DFT results

C₅MoNb₂V₂ [R3̄m, No. 166] was studied in MACE-MPA-0 (machine-learned potential), where its lowest Γ-point phonon frequency excluding acoustic modes (imaginary reported as negative) equals -53.65 cm-1. AsPtSr [P6₃/mmc, No. 194] (uniaxially strained by -1.2% along [11̄00]) was studied in PBE, where its lowest Γ-point phonon frequency excluding acoustic modes (imaginary reported as negative) equals 47.48 cm-1.